Calculated properties

According to DFT-HSE06, the (100) surface of Ca2MgRh2 [P4/mbm] (13.9 Å film) has an E_vac − EF of 2.9 eV.